First-principles data

[r2SCAN+rVV10] Cl-substituted β-Si₃N₄(101̄0) (4.5 N nm⁻² removed from the bare surface, 3 Cl added per N removed), 1.32 nm² cell (remark: a rebuilt layer, which a real surface needn't reach; from a provisional projection): mean ICOHP for Cl-Si pairs where the added Cl binds to 1 Si = -7.78 eV, avg. Cl-Si bond order from ICOBI, added Cl on 1 Si = 0.89
[r2SCAN+rVV10] Si(111):Cl (one Cl atop each top-layer Si atom) at an added Cl coverage of 3.5 per nm², 1.15 nm² cell (remark: a rebuilt layer, which a real surface needn't reach; from a provisional projection): mean ICOHP for Cl-Si pairs where the added Cl binds to 1 Si = -6.91 eV, avg. Cl-Si bond order from ICOBI, added Cl on 1 Si = 0.85